Calculated properties

| crystal | space group | system | theory | remark | result |
|---|---|---|---|---|---|
| NiSi | Pnma | Ni on Si's site paired with one Si vacancy | r2SCAN | not checked against measurements; its lowest form is Ni vacancy plus 2 × Ni on Si's site; a lower path may exist; uses lower magnetic states in which it wasn't relaxed | migration volume along c 9.6 Å^3; attempt frequency ν* along the c axis (Vineyard) 0.20 THz; unstable-mode frequency (magnitude) at the saddle point for diffusion along [001] 4.6 THz |
| tetragonal CuAl$_2$ | I4/mcm | Cu on Al's site paired with one Al vacancy | r2SCAN | not checked against measurements; a lower path may exist | migration volume along c -1.1 Å^3; attempt frequency ν* along the c axis (Vineyard) 42 THz; unstable-mode frequency (magnitude) at the saddle point for diffusion along [001] 3.5 THz |
| ZrSi2 | Cmcm | Si vacancy | r2SCAN | not checked against measurements | migration volume ΔV$_m$ along [010] 4.7 Å^3; attempt frequency for hops along the b axis (Vineyard theory) 8.4 THz; modulus of the imaginary phonon frequency at the saddle-point configuration, jump along [010] 4.6 THz |
| Al3Nb | I4/mmm | Al-Nb divacancy, D022 structure | r2SCAN | not checked against measurements; a lower path may exist; uses lower magnetic states in which it wasn't relaxed | migration volume along c 2.6 Å^3; attempt frequency ν* along the c axis (Vineyard) 160 THz; unstable-mode frequency (magnitude) at the saddle point for diffusion along [001] 2.3 THz |
| CaSi | Cmcm | interstitial Si | r2SCAN | not checked against measurements; a lower path may exist; uses lower magnetic states in which it wasn't relaxed | migration volume ΔV$_m$ (∥ a) -4.6 Å^3; ν$_0$ (Vineyard), a-axis hop 2.0 THz; imaginary mode frequency at the transition state (absolute value), hop along a 2.1 THz |
| orthorhombic Ru$_2$Si | Pnma | Ru-Si divacancy | r2SCAN | not checked against measurements; its lowest form is 2 × Ru vacancy plus Ru on Si's site; a lower path may exist; uses lower magnetic states in which it wasn't relaxed | migration volume ΔV$_m$ along [010] -0.4 Å^3; attempt frequency for hops along the b axis (Vineyard theory) 390 THz; modulus of the imaginary phonon frequency at the saddle-point configuration, jump along [010] 2.6 THz |
| CaSi2 | R-3m | Si on Ca's site paired with one Ca vacancy | r2SCAN | not checked against measurements; a lower path may exist | migration volume in the basal plane 6.0 Å^3; Vineyard attempt frequency in the basal plane 12 THz; modulus of the saddle-point imaginary phonon frequency for migration perpendicular to the c axis 2.2 THz |
| orthorhombic Al$_6$Re | Cmcm | native Al interstitial | r2SCAN | not checked against measurements | migration volume along c 3.6 Å^3; attempt frequency ν* along the c axis (Vineyard) 1.8 THz; unstable-mode frequency (magnitude) at the saddle point for diffusion along [001] 2.5 THz |
| rhombohedral Al$_5$Mo | R$\bar{3}$c | Al on Mo's site paired with one Mo vacancy | r2SCAN | not checked against measurements; uses lower magnetic states in which it wasn't relaxed | migration volume in the basal plane 5.8 Å^3; Vineyard attempt frequency in the basal plane 190 THz; modulus of the saddle-point imaginary phonon frequency for migration perpendicular to the c axis 4.8 THz |
| orthorhombic YSi | Cmcm | Y on Si's site paired with one Si vacancy | r2SCAN | not checked against measurements; a lower path may exist; uses lower magnetic states in which it wasn't relaxed | migration volume ΔV$_m$ along [010] 20.7 Å^3; attempt frequency for hops along the b axis (Vineyard theory) 38 THz; modulus of the imaginary phonon frequency at the saddle-point configuration, jump along [010] 5.2 THz |
| hexagonal Ti$_5$Si$_3$ | P6$_3$/mcm | native Si interstitial | r2SCAN | not checked against measurements; uses lower magnetic states in which it wasn't relaxed | migration volume along c 3.8 Å^3; attempt frequency ν* along the c axis (Vineyard) 320 THz; unstable-mode frequency (magnitude) at the saddle point for diffusion along [001] 6.9 THz |
| trigonal Pd$_2$Al$_3$ | P$\bar{3}$m1 | Pd on Al's site paired with one Al vacancy | r2SCAN | not checked against measurements; its lowest form is 2 × Al vacancy plus Pd interstitial; a lower path may exist | migration volume along c 2.7 Å^3; attempt frequency ν* along the c axis (Vineyard) 12 THz; unstable-mode frequency (magnitude) at the saddle point for diffusion along [001] 3.7 THz |